Calculated properties

| crystal | case | functional | remark | ΔE_ads for the molecularly adsorbed state (negative = stable) [eV] |
|---|---|---|---|---|
| clean ruthenium (0001) surface | (2,4-dimethylpentadienyl)(ethylcyclopentadienyl)ruthenium adsorbed on a full inhibitor layer of pyridine (bound by pyridine → pyridine*; 2.5 per nm²), less one molecule per cell,, 1.57 nm² supercell | optB88-vdW//r²SCAN+rVV10 | not checked against measurements | -1.13 |
| OH-terminated amorphous HfO2 (6.7 OH nm⁻²) | (cyclopentadienyl)tris(dimethylamido)hafnium adsorbed on a full inhibitor layer of hexanethiol (bound by HexSH + OH* → C6H13S* + H2O; 4.2 per nm²), 1.19 nm² supercell | rev-vdW-DF2//r²SCAN+rVV10 | not checked against measurements; one patch of a glass that a learned potential made | -0.64 |
| OH-terminated amorphous SiO2 (4.1 OH nm⁻²) | (cyclopentadienyl)trimethoxohafnium adsorbed on a full inhibitor layer of (dimethylamino)trimethylsilane (bound by SiMe3(NMe2) + H* → SiC3H9* + C2H7N; 2.8 per nm²), less one molecule per cell,, 1.45 nm² supercell | rev-vdW-DF2//r²SCAN+rVV10 | not checked against measurements; one patch of a glass that a learned potential made; the slab has a lower form | -0.60 |
| hydroxylated monoclinic ZrO2(-111), with 4.5 bridging OH per nm², carrying the product of O-H* + MoO2Cl2 → O-MoO2Cl* + HCl | H2 adsorbed, 1.33 nm² cell | optB88-vdW//r²SCAN+rVV10 | not checked against measurements; the precursor's own reaction is doubtful | -0.18 |